DFT results

[r2SCAN+SOC] Ga7P4AsSb2 (Cm), neutral missing Ga atom (v_Ga) (site 2 of 7), 28-atom cell, from the pure elements (remark: doubtful: it includes the strain energy of another functional's geometry): E_f = 3.94 eV
[DFT (PBEsol)] Ti2VB2 (P4/mbm), neutral interstitial He atom (He_i), 30-atom cell, from the pure elements: E_f = 2.90 eV
[r2SCAN+SOC] Ir7Zn (Fm-3m), neutral Ir on the Zn site (Ir_Zn), 32-atom cell, Ir-rich (remark: doubtful): E_f = 0.18 eV
[DFT (r2SCAN)] HfTi5V2N4 (Pm), neutral missing Ti atom (Va_Ti) (site 3 of 5), 36-atom cell, from the pure elements: E_f = 3.79 eV
[SevenNet-l3i5 (machine-learned potential)] ScAuIn (P-62m), neutral missing Au atom (v_Au) (next to 3 In and 6 Sc), 27-atom cell, from the pure elements: E_f = 1.56 eV
[DFT (r2SCAN)] InGa3N2Sb2 (R3m), neutral Ga vacancy (next to 4 Sb), 32-atom cell, from the pure elements: E_f = -0.46 eV
[DFT (r2SCAN)] Zn2Cr3GaSe8 (R-3m), neutral missing Zn atom (v_Zn), 28-atom cell, from the pure elements (remark: not the ground state): E_f = 2.59 eV
[DFT (r2SCAN)] HfTiZn2 (P4/mmm), neutral Ti-on-Zn antisite, 32-atom cell, from the pure elements: E_f = 0.70 eV
[DFT (r2SCAN)] Ba3Ti2MoO9 (P-3m1), neutral Ba vacancy (site 1 of 2), 30-atom cell, from the pure elements: E_f = 5.01 eV
[MACE-MPA-0 (machine-learned potential)] TbFe4Al8 (I4/mmm), neutral missing Fe atom (v_Fe), 26-atom cell, from the pure elements: E_f = 1.79 eV
[DFT (PBEsol)] FeIr2Rh (Pmm2), neutral Ir vacancy (next to 2 Fe, 6 Ir and 4 Rh), 32-atom cell, from the pure elements (remark: not the ground state): E_f = 2.07 eV
[hybrid DFT (HSE06)] Ti2ZnSb3 (P-4m2), neutral missing Ti atom (v_Ti), 24-atom cell, from the pure elements (remark: doubtful: it includes the strain energy of another functional's geometry): E_f = 2.27 eV